crystal  space group  case  theory  remark  net spin magnetic moment per cell [μB]  maximum local spin moment [μB]
dipotassium tetrachloroplatinate (K2PtCl4)  P4/mmm  neutral v_Cl, 28-site supercell  r2SCAN+D3(BJ)-ATM  -  1  0.469
KAs4O6Cl  P6/mmm  Si_As, 1-in-12 replacement  RPBE  -  1  0.643
In2Al2Se3Te3  -  neutral Te_In (5-fold site) in a sheet, 20-site supercell  PBE  doubtful  0.333  0.053
WMoTe4  P-6m2  In_Mo, 1-in-4 replacement  rev-vdW-DF2  doubtful  0.330  0.119
Ga3Al4P7  R3m  Sn substituting for P (site 4 of 7), 14.3% Sn  LDA  doubtful  0.304  0.178
TiSnS3Se  P3m1  Bi substituting for Sn, 1 in 4  r2SCAN  doubtful: the moment doesn't fit the electron count, so bands are partly filled on this k-mesh  0.556  0.046
cubic BAs  F-43m  neutral B vacancy, 32-atom cell  PBE  doubtful: the moment doesn't fit the electron count, so bands are partly filled on this k-mesh  1.667  0.087
Sn4S5Se3  P3m1  Ta_Sn (site 2 of 4), with 25% tantalum  PBE+D3(BJ)  doubtful  0.469  0.299
layered Li2MnO3  -  Pt_Li (site 2 of 3), 1-in-12 replacement  LDA  -  0.994  2.577
SbNiO3  R3  neutral Sb_Ni (site 1 of 2), 40-site supercell  r2SCAN+rVV10  -  1  1.578
α-chromium sesquioxide  -  neutral Cr_i, 40-site supercell  rSCAN  -  0.000  2.739
GeSi5N8  Pm  Ga_Si (site 4 of 5), with 20% gallium  PBE  -  0.936  0.310